Task: estimate the DD-PBE0 on HSE06 geometries result for a substitutional B impurity at the Al site adjacent to a substitutional B impurity at the Al site in AlN (charge -1, spin 1/2, about C1 symmetry, nucleus: Al with 4 N at 1.89 to 1.92 Å, 3.1 Å from the atom with the most spin) (remark: this charge is never the stable one).
Answer: quadrupole coupling eQVzz/h of ²⁷Al 2.18 MHz and net spin on the atom (in its Voronoi cell) 0.014 electrons

Task: estimate the r2SCAN with HSE06 band edges result for Li on Y's site in YAG (Y3Al5O12) (space group Ia-3d) (with the pure elements as reservoirs) (remark: not checked against measurements).
Answer: formation energy with Fermi level in mid gap 6.63 eV and most stable charge with Fermi level in mid gap -2 e

Q: What does r²SCAN give for a vacancy of O next to interstitial H in α-SnO (space group P4/nmm) (charge +1, Cs but nearly D2d symmetry, atom: the defect's H, with 4 Sn and 4 O as neighbours) (remark: the H fills the vacancy)?
A: The single-atom (Einstein) wavenumber (stiffest axis, with all other atoms held) is 850 cm-1, the single-atom (Einstein) wavenumber (middle axis, with all other atoms held) is 830 cm-1 and the single-atom (Einstein) wavenumber (softest axis, with all other atoms held) is 416 cm-1.

Q: What does ωB97X-D3(BJ) give for the gas-phase reaction In(CH3)3 + PH3 → In(CH3)2(PH2) + CH4?
A: The In-P distance (new bond in the first product) is 2.48 Å, the In-P Mayer bond order (new bond in the first product) is 1.02, the Hirshfeld charge on the In in the first product is 0.54 e, the H-C distance (new bond in the second product) is 1.10 Å and the H-C Mayer bond order (new bond in the second product) is 1.00.

Task: estimate the RPBE result for a Ta adatom on Os(0001) (remark: the same calculation in r2SCAN+rVV10 missed its lab check on barriers).
Answer: hopping diffusion barrier in the easiest direction 0.561 eV

Task: estimate the TASK result for a missing C atom near the Al2O3/4H-SiC(0001) interface (z = 5.9 Å on the 4H-SiC side of interface 2 (C-face (000-1) 4H-SiC against Al2O3), bonded to 4 Si atoms) (remark: one site in one model; the same calculation in HSE06 missed its lab check).
Answer: effective correlation energy U (charge +1) 0.08 eV, effective correlation energy U (charge 0) 1.20 eV and effective correlation energy U (charge -1) -0.20 eV

Q: What does rev-vdW-DF2 give for SiHCl2 on the Si-terminated (112) surface of tetragonal MoSi2 bearing 1.8 C6H6 species per nm² (slab cell with a surface area of 1.65 nm²) (remark: this method missed its lab check on clean surfaces)?
A: The formation energy (against HCl(g), SiH4(g) and H2(g)) is -2.60 eV.

Q: What does ωB97M-V/SMD//B3LYP-D4 give for the aqueous cleavage of the Si-O bond of Si(OSiH3)(OH)F-OSiH3 (a cluster model of SiO2) by water (helped by NH3) (3 further explicit waters, etchant at 1 mol/L, associative path) (remark: this method missed its lab check)?
A: The electronic energy of the reactant complex relative to the separated reactants is -65.2 kJ/mol, the electronic energy of the first transition state relative to the separated reactants (Si-O forms and H transfer) is -23.7 kJ/mol, the electronic energy of the intermediate relative to the separated reactants (adduct) is -75.1 kJ/mol, the electronic energy of the second transition state relative to the separated reactants (Si-O breaks) is -32.6 kJ/mol and the electronic energy of the product complex relative to the separated reactants is -58.7 kJ/mol.

Task: estimate the HSE result for a substitutional Cd impurity at the Ga site adjacent to a substitutional In impurity at the Ga site in GaN (charge +1, spin 1, about C1 symmetry, nucleus: Ga with 4 N at 1.93 to 1.95 Å, 5.19 Å from the atom with the most spin) (remark: the isotropic part lacks core polarization).
Answer: isotropic ⁶⁹Ga hyperfine coupling a -44.6 MHz and axial ⁶⁹Ga hyperfine coupling b (A∥ = a + 2b) 0.95 MHz

Q: What does HSE give for antisite Si on the Hf sublattice adjacent to antisite Si on the Hf sublattice in hafnon (HfSiO4) (charge +3, spin 3/2, about C1 symmetry, nucleus: Si with 4 O at 1.60 to 1.70 Å, 1.7 Å from the atom with the most spin) (remark: the isotropic part lacks core polarization)?
A: The principal ²⁹Si hyperfine value (smallest in size) is 10.1 MHz, the principal ²⁹Si hyperfine value (middle in size) is 11.0 MHz and the principal ²⁹Si hyperfine value (largest in size) is 11.6 MHz.

Task: estimate the r²SCAN result for a Ga atom (with a share of the trapped electrons; neighbours O at 1.88, 1.88 and 1.93 Å; nearest metal Zn at 2.52 Å; 1.69 Å from the defect) at an O vacancy holding one H (charge -1; as H on metal; the missing O was bonded to 1 Ga and 3 Zn; nearest metals Zn at 1.5 Å, Ga at 1.7 Å, Zn at 2.0 Å, Zn at 2.3 Å and Ga at 3.4 Å) in amorphous In-Ga-Zn oxide (In:Ga:Zn = 1:3:6) (remark: a learned potential made the glass; metals trap two of the electrons, and in HSE06 such forms are almost never as stable as charge +1).
Answer: gain of s electrons in the atom's sphere (relative to the same atom without the defect) 0.08

Task: estimate the harmonic transition-state theory on rev-vdW-DF2 result for the reaction Ru(Me-amd)2(CO)2* → Ru(Me-amd)(CO)2* + Me-amd* on Ru(0001) precovered with 1.9 Me-amd per nm² (1.59 nm² cell, Me-amd: N,N'-dimethylacetamidinate) (remark: this method missed its lab check on clean surfaces' barriers; may be too fast, as any rise to the separated fragments isn't counted).
Answer: log10 of the forward rate constant in s⁻¹ (200 °C) 10.0, log10 of the forward rate constant in s⁻¹ (300 °C) 10.8, log10 of the forward rate constant in s⁻¹ (400 °C) 11.3 and log10 of the reaction probability per collision from the gas (300 °C, if the layer doesn't block it) 0.0

Task: estimate the r2SCAN+rVV10//rev-vdW-DF2 result for H loss from Si2H6* to give SiH3SiH2* and H* on the Si-terminated (10-12) facet of TaSi2 already carrying 15.7 F adatoms per nm² (slab cell with a surface area of 1.53 nm²) (remark: the same calculation in rev-vdW-DF2 missed its lab check on clean surfaces' barriers; the surface itself rearranges; the layer rearranges into a lower form than its reference; it may split as it lands; the layer has a lower arrangement that the search missed; counts from the reactant's rearranged layer; the search may have missed a lower arrangement of the layer; may include a further rebuilding of the surface).
Answer: activation barrier from the adsorbed reactant 0.80 eV

Q: What does transition-state theory on r2SCAN+rVV10 with PBEsol's prefactor give for a single Pt adatom at a B step (with a triangular microfacet) of Pd(111) (remark: this method missed its lab check on barriers; the adatom is metastable, as it's lower once it enters or rearranges the surface; the slab's magnetism may be an artefact; the prefactor is assumed, and may be tenfold off)?
A: The rate per path of descending the step by exchange (25 °C) is 4.3e+09 s⁻¹, the rate per path of descending the step by exchange (100 °C) is 1.4e+10 s⁻¹ and the rate per path of descending the step by exchange (250 °C) is 5.6e+10 s⁻¹.

Q: What does B2GP-PLYP-D3(BJ)//ωB97X-D3(BJ) give for the gas-phase dissociation YH(OiPr)2 → Y(OiPr)2 + H (remark: not checked against measurements)?
A: The bond dissociation energy at 0 K is 2.79 eV.

Q: What does LAK with a full core hole on r2SCAN geometries give for an O atom (neighbours Ga at 1.84 Å (which has 4 O), Ga at 1.87 Å (4 O), Ga at 1.88 Å (4 O)) in amorphous indium gallium oxide with an atomic In:Ga ratio of 1:2 (quenched sample no. 1, free of defects, convolved with a 1 eV broadening function, energies calibrated on the observed peak of ZnO) (remark: such values missed their lab check; a learned potential made the glass)?
A: The onset of the O K-edge absorption (where the cross-section reaches 0.25 Mb) is 533.23 eV, the centroid of the O K-edge absorption (over 528 to 548 eV) is 539.07 eV, the peak energy of the O K-edge absorption (1st of 3 peaks) is 535.0 eV, the peak energy of the O K-edge absorption (2nd of 3 peaks) is 537.3 eV and the peak energy of the O K-edge absorption (3rd of 3 peaks) is 544.2 eV.

Task: estimate the RPBE//r2SCAN+rVV10 result for initially clean GaAs(110) after adsorption of 4.4 Br atoms per nm² (1.35 nm² slab cell) (remark: a rebuilt layer, which a real surface needn't reach; r2SCAN+rVV10 missed its lab check on level shifts).
Answer: shift of the vacuum level from the unmodified surface (against the potential deep in the slab) 0.78 eV

Q: What does PBE0-D3(BJ)/SMD//B3LYP-D4 give for the oxidation of the Ge–Si bond in GeH2(SiH3)-SiH3 (a cluster model of SiGe) by aqueous H2O2 in the presence of H3O⁺ (3 additional explicit water molecules, 1 M preassociated etchant, single-step oxidation) (remark: this method missed its lab check; ωB97M-V's barriers for Ge and SiGe are far above those from measured etch rates)?
A: The Gibbs energy barrier at 25 °C (largest rise from the reactants or any minimum reached first) is 121.0 kJ/mol and the log10 of the Eyring rate per bond in s⁻¹ (25 °C, 1 mol/L of preassociated etchant) is -8.4.

Q: What does HSE06 on r2SCAN geometries give for an O atom (neighbours In at 2.05 Å (which has 4 O), In at 2.11 Å (6 O), In at 2.13 Å (4 O); 2.97 Å from the defect) at an O vacancy with one H 3.7 Å away (charge -1; as H on metal; the missing O was bonded to 2 In and 1 Ga; the metals nearest to the vacant site are In at 2.0 Å, In at 2.0 Å, In at 3.4 Å, In at 3.4 Å and In at 3.5 Å) in amorphous indium gallium oxide with an atomic In:Ga ratio of 3:1 (remark: such values missed their lab check; a learned potential made the glass; metals trap two of the electrons, and in HSE06 such forms are almost never as stable as charge +1)?
A: The quadrupole coupling C_Q of ¹⁷O is 5.60 MHz and the field-gradient asymmetry η is 0.38.

Q: What does r²SCAN give for a substitutional Ir impurity at the Si site in zincblende GeSi (ordered structure, +1 charge state)?
A: The distance from Ir to Ge (the 4 nearest Ge) is 2.39 Å and the stretching force constant between Ir and Ge (the 4 nearest Ge) is 9.7 eV/Å².

Q: What does HISS give for a substitutional Fe impurity at the Y site in C-type Y2O3 (Y site, CN = 6 (O), d_avg = 2.28 Å, M = 4 μB (q = +1), 5 μB (q = 0)) (remark: the host also self-traps holes; such barriers missed their lab check, and real ones can be far lower)?
A: The classical capture barrier from the configuration-coordinate curves (hole capture at charge 0) is 0.00 eV and the Marcus capture barrier (hole capture at charge 0) is 0.01 eV.

Task: estimate the r2SCAN+rVV10 result for the band of the symmetric C-H stretch of CH3 bonded to Si (3 modes per cell) at the reacting site before the step O-SiMe3* + Al2Me6 → O-Al2Me5* + SiMe4 (earlier: SiMe3(NMe2) binds at O-H and loses NMe2 as HNMe2) on α-cristobalite SiO2(101) with 4.9 single silanols per nm² (1.6 nm² cell) (remark: such values missed their lab check in r2SCAN+rVV10).
Answer: harmonic wavenumber (intensity-weighted mean) 3008 cm-1, anharmonic wavenumber (Morse estimate) 2882 cm-1 and harmonic wavenumber with D in place of H 2162 cm-1

Q: What does B3LYP-D4/C-PCM give for the 1st TS for Ge-Si cleavage with NH2O⁻(aq) as the etching species and the GeH2(OH)-SiH3 cluster standing in for SiGe (3 further explicit waters, etchant at 1 mol/L, associative path; at this point: Ge-O forms and H transfer)?
A: The Ge-Si distance (bond to the leaving group) is 2.377 Å, the magnitude of the imaginary frequency is 673 cm-1, the Ge-O distance (forming bond) is 2.468 Å and the angle between the forming bond and the bond to the leaving group is 77 degrees.

Q: What does r2SCAN ΔSCF on r2SCAN+rVV10 geometries give for a C atom (in C7H9Ru; bonded to H, 2 C and Ru; one of 4 alike) of the adsorbed product of the step Ru(EtCp)2 → Ru(EtCp)* + EtCp* on Ir(111), with a quarter layer of O in fcc hollows (2×2) (coverage 0.98 per nm²) (remark: its lab check passed, but had no case like this; the product may have lower forms)?
A: The core-level C 1s binding energy (from the Fermi level, calibrated to one measured line) is 284.34 eV.